Ga-Zn-O in the amorphous phase (Ga:Zn at. ratio 1:5), H atom (neighbours Zn at 1.69 Å (which has 3 O), Zn at 1.70 Å (4 O); nearest O at 2.44 and 2.62 Å) at interstitial H (charge 0; as H on metal; nearest metals Zn at 1.7 Å, Zn at 1.7 Å, Ga at 2.9 Å, Zn at 3.0 Å and Zn at 3.1 Å)
functional: r2SCAN
remark: a learned potential made the glass; the structure isn't a minimum in HSE06; this form is never the stable one in HSE06
s contribution to the local spin moment in the PAW sphere: 0.095 electrons